First-principles data

compound & system & functional & remark & TS Co···C distance (bond cleavage) [Å] & magnitude of the imaginary vibrational wavenumber at the saddle point, slab kept rigid [cm^-1] & net charge on the adsorbate at the saddle point (Bader partitioning) [e] & zero-point energy contribution to the forward activation barrier [eV] \\
\hline
the reaction CoCp(CO)2* → Co(CO)2* + (Cp)* on Si-terminated CoSi2(111) precovered with 8.1 H per nm² & 1.49 nm² cell & rev-vdW-DF2 & the layer has a lower arrangement that the search missed; DFT didn't follow the whole path & 2.04 & 52 & -0.88 & -0.07 \\